Computed values

According to DD-r2SCAN, a nearest-neighbor Te_Si–C_i pair in c-Si (net magnetization 1 μB (q = +1), 0 μB (q = 0)) (remark: such barriers missed their lab check, and real ones can be far lower) has a Marcus barrier for electron capture in charge state +1 of 0.55 eV and a non-radiative hole-capture barrier by Marcus theory, starting from charge state 0 of 0.65 eV.
According to r2SCAN+rVV10, the etch step (*Ge)(*GeH)2GeH + F2(g) → (*Ge)(*GeH)2GeF + HF(g) (F2 replacing H) on hydrogen-terminated germanium (110) with one Ge-H bond per top-layer atom (in-plane cell area of 1.36 nm²) has an interatomic distance between the newly bonded Ge and F atoms in the product of 1.78 Å.
According to DFT-PBEsol, a single copper adatom at the B-type step edge, with its triangular microfacet, on magnesium (0001) (remark: the adatom is metastable, as it's lower once it enters or rearranges the surface) has a ΔE(terrace → step foot) of -0.793 eV.
According to DFT-HSE06, Nb substituting for W next to F substituting for S in free-standing single-layer 2H-WS2 has a charge state with the lowest formation energy at midgap E_F of 0.00 e, a maximum stable charge state of 0.00 e and a lowest thermodynamically stable charge state of -1 e.
According to r2SCAN-D4/SMD//B3LYP-D4, aqueous-phase scission of the titanium–oxygen bond in Ti(OH)F2-OTi(OH)3 (a molecular model for TiO2) by H3PO4 (3 additional explicit H₂O, etchant at 1 mol L⁻¹, path starting with binding of the new group at the metal center) (remark: this method missed its lab check; includes the metal's uptake of water; the metal may hold too few waters; forms with a further bridge, which can be much lower, were left out) has a Gibbs energy change ΔG for forming the prereaction complex from the separated reactants at 25 °C of -31.0 kJ/mol, a Gibbs free energy of the first transition state (Ti-O bond formation) relative to the separated reactants at 25 °C of -20.7 kJ/mol, a free-energy difference at 25 °C (first intermediate, with the bond intact and a non-water entering group attached to the metal, minus separated reactants) of -64.9 kJ/mol, a G(TS2) − ΣG(isolated reactants) for the Ti–O bond-forming step at 25 °C of -41.7 kJ/mol, a ΔG(IM2) relative to isolated reactants (bond unbroken, new metal-bound group other than H₂O, T = 25 °C) of -61.0 kJ/mol and a free energy of the third transition state (2 hydrogen transfers) relative to the isolated reactants at 25 °C of -13.9 kJ/mol.
According to LAK on r2SCAN geometries, a Zn atom (bonded to 4 O; 3.23 Å from the defect) at interstitial H (charge -1; as a hydroxyl; nearest metals Zn at 2.6 Å, Zn at 2.7 Å, Ga at 2.7 Å, In at 2.8 Å and Ga at 2.9 Å) in a-In–Ga–Zn–O with cation ratio In:Ga:Zn = 1:3:2 (remark: such values missed their lab check; a learned potential made the glass; metals trap two of the electrons, and in HSE06 such forms are almost never as stable as charge +1) has a ⁶⁷Zn quadrupole coupling constant (C_Q) of 13.6 MHz.
According to r2SCAN+rVV10, the Pt_3 cluster supported on bare rutile TiO2(110) (no reaction with the surface) (remark: this method missed its lab check; depends on the slab's thickness) has an energy of the non-flat (heaped or upright) geometry referenced to the flat-lying geometry of -0.07 eV.
According to PBEsol (partly with r2SCAN force constants) + T-matrix and Boltzmann transport, Ca_Zn in ZnInGaO4 (space group R3m) (modeled as ordered, uncharged defects at 1E20/cm³) (remark: the same calculation in r2SCAN missed its lab check; the real, disordered material conducts heat much less well) has an average phonon-defect scattering rate at 0.5 THz of 0.037 ns⁻¹, an average phonon-defect scattering rate at 1 THz of 0.57 ns⁻¹ and an average phonon-defect scattering rate at 1.5 THz of 4.0 ns⁻¹.
At the harmonic transition-state theory on r2SCAN+rVV10//rev-vdW-DF2 level, the reaction Ru(tmm)(CO)3* → Ru(CO)3* + tmm* on Ru(10-15) precovered with 8.9 CO per nm² (1.69 nm² cell, tmm: trimethylenemethane) (remark: the same calculation in rev-vdW-DF2 missed its lab check on clean surfaces' barriers; an adsorbed state may be short-lived; the saddle has no imaginary mode on a rigid slab; may be too fast, as any rise to the separated fragments isn't counted) shows a log10(k_f/s⁻¹) at 200 °C of 4.6, a log10(k_f/s⁻¹) at 300 °C of 6.1 and a log10(k_f/s⁻¹) at 400 °C of 7.2.
According to r2SCAN+rVV10, a shorted capacitor of polar (Pca21) Hf0.5Zr0.5O2 (111) between Ru(0001) electrodes (6 cation planes thick, ordered alloy, hcp Ru strained to fit the film, abrupt single-domain model, polarization counted from cubic fluorite, with Mg in place of all the outermost cations and 1 O removed for each outermost cation at its top interface, polarized away from the top interface) (remark: not checked against measurements) has an E_z in the film (+z along the out-of-plane polarization) of -6.3 MV/cm.
At the r2SCAN+rVV10 level, one Re atom on a substrate-free 1H-WSe2 single layer with an isolated Se vacancy in the upper atomic plane of Se (TS for passing through the sheet) shows a Δz from the sheet mid-plane (positive upward) of -0.33 Å, a Bader effective charge of Re, positive for electron loss of 0.33 e, a m_Hirshfeld(Re) of 0.01 Bohr magnetons, a M_tot of 1 Bohr magnetons, a shortest Re-W distance of 2.38 Å and a shortest Re-Se distance of 2.47 Å.
According to transition-state theory on PBEsol, an isolated Pd adatom at the A-type step (square microfacet) of Ti(0001) (remark: the same calculation in r2SCAN+rVV10 missed its lab check on barriers) has a hopping rate per path for step descent at 25 °C of 2.2e-09 s⁻¹, a hopping rate per path for step descent at 100 °C of 3.6e-05 s⁻¹, a hopping rate per path for step descent at 250 °C of 2.2 s⁻¹ and a hopping rate per path for step descent at 400 °C of 1000 s⁻¹.
At the r2SCAN+rVV10 on rescaled rev-vdW-DF2 geometries level, near-surface F out-diffusion in W(110) (weakest-bound of 6 F adatoms per supercell (10.5 atoms/nm²), from its preferred site 2.15 to 4.3 Å below the surface to its preferred subsurface site in the top 2.15 Å, others still adsorbed) (remark: not checked against measurements; the saddle leads to a state with another adatom moved; not the effective barrier, as the route passes a lower minimum that would trap the atom) shows a transition-state energy relative to the initial state, excluding zero-point energy of 0.81 eV.
According to DFT-HSE06, C on O's site with added H near the interface of amorphous SiO2 on amorphous InGaZnO4 (1.2 Å into the amorphous SiO2 from interface 1) (remark: one site in one model; includes a wider rearrangement of the stack; not checked against measurements) has a H binding energy relative to interstitial H 4.1 Å into a-SiO2, positive if bound, E_F at the CBM of a-InGaZnO4 of 1.19 eV.
According to HSE06 on r2SCAN geometries, an O atom (neighbours Ga at 1.87 Å (which has 4 O), Ga at 1.93 Å (3 O), Zn at 2.09 Å (5 O), Zn at 2.16 Å (4 O); 2.83 Å from the defect) at an O vacancy (charge +1; the missing O was bonded to 2 Ga and 1 Zn; nearest metals Ga at 1.9 Å, Zn at 2.2 Å, Ga at 2.7 Å, Ga at 3.1 Å and Ga at 3.3 Å) in amorphous Ga-Zn oxide (Ga:Zn = 2:1) (remark: a learned potential made the glass; this form is never the stable one in HSE06) has a s-channel spin population in the atom's projector augmented-wave sphere of 0.008 electrons and a p contribution to the atom's net spin in its projector augmented-wave (PAW) sphere of 0.047 electrons.
At the ωB97M-V//r2SCAN+rVV10 level, the reaction HfCl3* + F* + HCl(g) → HfCl4* + HF(g) at a top Hf atom (originally bonded to 6 F; already out on the surface, 6.3 Å from its lattice site) on surface-fluorinated monoclinic HfO2(-111) (F coverage: 18.3 atoms/nm²) (surface: rebuilt, cell area: 1.31 nm²) (remark: not checked against measurements; a state may be metastable; includes a rearrangement of the surface; the surface has many rebuilt forms, and lower ones may exist; the surface is metastable, as it has a lower form) shows a reaction energy of ligand uptake of 0.51 eV.